Formula & Space group & Case & Theory & Result \\
\hline
solid C8H12O8Si (SMILES CC(=O)O[Si](OC(C)=O)(OC(C)=O)OC(C)=O) & - & crystal of discrete molecules packed in P-421c, 2 f.u. in the primitive cell & rev-vdW-DF2 & ρ_calc 1.522 g cm⁻³; lattice constant a 7.181 Å; lattice constant c 11.181 Å; lowest zone-centre optical phonon wavenumber 37 1/cm \\
ZrN (zirconium mononitride) & Fm-3m & Zr lattice sites left vacant at random, concentration 6% on the zirconium sublattice, 2.9 per 100 sites overall & DFT (PBEsol) & ρ_calc 7.08 g cm⁻³; ΔV/V0 vs. the defect-free crystal with equal site count (uncertainty ≥ 0.5 percentage points) -0.7 % \\
gadolinium-doped Hf0.5Zr0.5O2, monoclinic P21/c polymorph, 6.25% cation-site substitution, 1.56% of O sites vacant as compensation & - & εxx = εyy = +1% referred to the polar phase's (001) plane, this phase's own lowest-energy orientation, one SQS realization, Hf15Zr15Gd2O63 & r2SCAN+rVV10 & mass density ρ 7.884 g cm⁻³; effective frequency of the polar phonons 334 1/cm \\
wurtzite-structure GaN containing 16.7 at.% beryllium and 16.7 at.% silicon relative to total cations & - & unstressed, disorder represented by a single Ga32Be8Si8N48 quasirandom cell & r2SCAN+rVV10 & mass density ρ 5.362 g cm⁻³; effective polar phonon frequency for E ⊥ c 569 1/cm; effective IR-active phonon frequency for E ∥ c 557 1/cm \\